Calculated properties

Formula & Symmetry & Theory & Shear modulus [GPa] & Young's modulus [GPa] \\
\hline
ScLiS2 & R-3m & r2SCAN & 39 & 97 \\
Hf2ScTlN2 & P63/mmc & LDA & 108 & 269 \\
ScHfO3F & P21/c & r2SCAN & 84 & 217 \\
Ni5Sr10O19 & Immm & r2SCAN & 68 & 171 \\
Au5Ta6C4 & P-3m1 & r2SCAN & 89 & 234 \\
Cs2MnSe2 & P42/m & r2SCAN+rVV10 & 5 & 12 \\
TaPd9In2 & P4/mmm & r2SCAN & 71 & 188 \\
AuMn4B4 & Immm & PBEsol & 140 & 351 \\
BaCu2SnS4 & I222 & r2SCAN & 13 & 34 \\
Ag8PbMg25In6Te40 & P-4 & r2SCAN+rVV10 & 12 & 34 \\
Al4PtCu3Te8 & P-4 & r2SCAN+rVV10 & 16 & 44 \\
Hf5Be2C4 & P63/mmc & r2SCAN & 160 & 381 \\
PdFe & C2/m & r2SCAN & 51 & 139 \\
Ca2SrGeI2 & Fddd & r2SCAN+rVV10 & 16 & 40 \\
RaIr2P2 & P3221 & r2SCAN & 53 & 139 \\
In2Ge2S5 & P-3m1 & r2SCAN+rVV10 & 18 & 48 \\
GaClF2 & C2/m & r2SCAN+rVV10 & 24 & 59 \\
Mg5O4Te & Cmcm & r2SCAN & 23 & 58 \\
Nd4O5Se & P-3m1 & r2SCAN & 51 & 135 \\
W2K6O9 & Fm-3m & r2SCAN & 11 & 28 \\
TcWTaC2N & P3m1 & r2SCAN & 272 & 657 \\
Be4AsPI2 & I-42m & r2SCAN+rVV10 & 40 & 97 \\
AuPt2Ti5C4 & P-3m1 & r2SCAN & 105 & 272 \\
TiHgO3 & R-3 & r2SCAN+U+rVV10 & 22 & 63 \\